When ScGe₃O₆H₃ (space group R3m) (at 6 GPa) is calculated with r2SCAN meta-GGA, the relative change in volume ΔV/V_0 is -15.24 %.
When ordered Cs₃Ta₀.₅Nb₀.₅Te₄ (space group P-43m) is calculated with r2SCAN meta-GGA, the cell volume per atom is 49.3 A^3/atom.
When C₆H₁₀Cl₄N₄Pd (space group P-1) is calculated with rVV10, the calculated band gap is 1.66 eV.
We ran MACE-MPA-0 (machine-learned potential) on Al₄SbSe₃ (space group I4/mmm) and found that its compression modulus is 60 GPa.
We ran HSE06+BSE on carbon disulfide (CS₂) (space group Cmce) and found that its binding energy of the first direct exciton is 2.996 eV and its first bright exciton energy E_X is 3.355 eV.
We ran GW (G0W0@r2SCAN) on C₂₀H₁₇ClN₂O₄ (space group P1) (at 4 GPa) and found that its calculated band gap is 5.22 eV.
When W₂CrMo intermetallic (space group P4/mmm) is calculated with MACE-MPA-0 (machine-learned potential), the G_Hill is 138.7 GPa, the aggregate Young's modulus Y (VRH) is 367.9 GPa, the c11 is 541.0 GPa, the c12 is 290.8 GPa, the c13 is 236.0 GPa and the c33 is 562.8 GPa.
When MgGa intermetallic (space group C2/m) (+1.6% uniaxial strain along [001]) is calculated with r2SCAN meta-GGA (remark: doubtful: the cells may differ in a second way, such as a distortion that only some of them made, so their differences needn't come from the stated change), the a is 10.46 Å, the b is 3.085 Å, the mass density is 4.128 g/cm3, the nearest-neighbor distance averaged over all atoms is 2.852 Å, the min. Mg–1NN distance is 2.887 Å and the longest Mg bond length in the first coordination shell is 3.351 Å.